Computed values

| compound | system | theory | remark | ⁷¹Ga quadrupole coupling constant (C_Q) [MHz] |
|---|---|---|---|---|
| amorphous InGaZnO4 with a low mass density of 5.24 g cm⁻³ | Ga atom (bonded to 4 O at 1.82 to 1.88 Å), non-defective cell, melt-quench realization 6 | r2SCAN with semicore states | such values missed their lab check; a learned potential made the glass | 12.0 |